DFT results

SevenNet-l3i5 (machine-learned potential) run on Mg2Zn2S3Te [R3m] finished: atomic volume = 24 Å³/atom
HSE06+BSE run on tetragonal sodium potassium bromide NaK2Br3 [I4/mmm, #139], in the NaK2Cl3 lattice finished: electron–hole binding energy of the lowest direct excitonic state = 0.758 eV, lowest bright exciton energy = 5.069 eV, 589 nm refractive index with excitonic contributions included = 1.871
PBEsol run on Pb4CdSTe4 [R-3m] (remark: without LO-TO splitting) finished: ω_max(Γ) = 186 cm^-1
r2SCAN run on Cd2HgZnTe4 [P3m1], +2.25% shear strain between [0001] and [11-20] (remark: without LO-TO splitting) finished: ω_max(Γ) = 177 cm^-1